DFT results

crystal  case  theory  remark  Si 2p CLS vs. the average BE inside defect-free Si [eV]
SiO2 on Si(001) under 1.5% biaxial tension  Si atom (bonded to 3 O at 1.62 to 1.64 Å and 1 Si at 2.42 Å; 1.2 Å from the defect's centre; 3.2 Å into the amorphous SiO2 from the interface) at an O vacancy (charge 0; 2.6 Å into the amorphous SiO2 from the interface) in a stack  r2SCAN ΔSCF on HSE06 geometries  atoms' shifts narrowly missed their lab check; one small model of the interface; the frozen core made Si's shifts 12% too large in test molecules; includes this model's interface dipole  3.14